formula & space group & system & method & work function φ [eV] \\
\hline
SnInCu2(001) surface & Pmmn & 21.3 Å thin film & DFT (r2SCAN) & 3.98 \\